Calculated properties

## strontium manganese trioxide (Pnma, no. 62)
r2SCAN+rVV10 results
shear modulus: 50 GPa
Young's modulus: 127 GPa

## LuLi$_{3}$N$_{2}$ (Ia-3, no. 206)
DFT (r2SCAN) results
shear modulus: 54 GPa
Young's modulus: 136 GPa

## Al$_{2}$Ir$_{4}$Ta$_{3}$Sb$_{3}$ (Fmm2, no. 42)
r2SCAN+rVV10 results
shear modulus: 76 GPa
Young's modulus: 200 GPa

## ordered Zr$_{0.5}$Ti$_{2.5}$N$_{2}$ (C2/m, no. 12)
DFT (r2SCAN) results
shear modulus: 121 GPa
Young's modulus: 305 GPa

## ThLa$_{2}$O$_{3}$Te$_{2}$ (P4/nmm, no. 129)
DFT (r2SCAN) results
shear modulus: 27 GPa
Young's modulus: 69 GPa

## CoNi$_{2}$NaO$_{6}$ (Cm, no. 8)
r2SCAN+U+rVV10 results
shear modulus: 44 GPa
Young's modulus: 113 GPa

## CsC9 (C2/m)
DFT (r2SCAN) results
shear modulus: 69 GPa
Young's modulus: 168 GPa

## Pt$_{2}$VN (R3m, no. 160)
DFT (r2SCAN) results
shear modulus: 63 GPa
Young's modulus: 175 GPa

## silver(II) sulphate (C2/c, no. 15)
DFT (r2SCAN) results
shear modulus: 14 GPa
Young's modulus: 35 GPa

## Na17CaMg18IrBi17 (P4mm)
r2SCAN+rVV10 results
shear modulus: 16 GPa
Young's modulus: 40 GPa

## Sn$_{4}$SF$_{6}$ (R3, no. 146)
r2SCAN+rVV10 results
shear modulus: 5 GPa
Young's modulus: 14 GPa

## Sc$_{3}$ZrC$_{2}$NH$_{2}$ (R3m, no. 160)
DFT (r2SCAN) results
shear modulus: 114 GPa
Young's modulus: 275 GPa

## Ti$_{2}$In$_{2}$O$_{7}$ (C2/m, no. 12)
DFT (r2SCAN) results
shear modulus: 46 GPa
Young's modulus: 124 GPa

## AlOsRu$_{2}$ScSi$_{3}$ (P-1, no. 2)
DFT (r2SCAN) results
shear modulus: 87 GPa
Young's modulus: 228 GPa

## Li2Bi4Te (R-3m)
r2SCAN+D4 results
shear modulus: 6 GPa
Young's modulus: 18 GPa

## Zn$_{2}$Ni$_{3}$Sc$_{7}$ (C2/m, no. 12)
DFT (r2SCAN) results
shear modulus: 43 GPa
Young's modulus: 111 GPa

## Al$_{6}$ZnAs$_{4}$Se$_{4}$ (Pm, no. 6)
r2SCAN+rVV10 results
shear modulus: 33 GPa
Young's modulus: 84 GPa

## Ta$_{3}$GaAg$_{3}$KO$_{12}$ (R-3, no. 148)
DFT (r2SCAN) results
shear modulus: 89 GPa
Young's modulus: 232 GPa

## In4SbAs3 (P21/m)
r2SCAN+rVV10 results
shear modulus: 21 GPa
Young's modulus: 51 GPa

## Ca$_{4}$Ba$_{3}$H$_{12}$Cl$_{2}$ (P-6, no. 174)
DFT (r2SCAN) results
shear modulus: 27 GPa
Young's modulus: 65 GPa

## ordered Ta$_{0.5}$Nb$_{0.5}$C (R-3m, no. 166)
DFT (r2SCAN) results
shear modulus: 224 GPa
Young's modulus: 547 GPa

## Bi$_{2}$Pt$_{3}$Na$_{4}$ (P-62m, no. 189)
DFT (r2SCAN) results
shear modulus: 15 GPa
Young's modulus: 42 GPa

## NaAgNi2V2O8 (P21/m)
r2SCAN+rVV10 results
shear modulus: 26 GPa
Young's modulus: 71 GPa

## Ba2CdSeO6 (Fm-3m)
DFT (r2SCAN) results
shear modulus: 67 GPa
Young's modulus: 171 GPa